[r2SCAN+rVV10] a free-standing (211) film of 5 cation layers cut from antipolar orthorhombic (Pbca) ZrO2, indexed on a 10.1 × 5.3 × 5.1 Å cell, at +3% biaxial strain, bare (remark: not checked against measurements; it may have no barrier to the lower form; only metastable): surface stress along the cell's 7.54 Å edge (positive if tensile) = -0.58 N/m, surface stress perpendicular to the cell's 7.54 Å edge (positive if tensile) = -3.09 N/m, magnitude of the shear surface stress along the cell's 7.54 Å edge = 2.36 N/m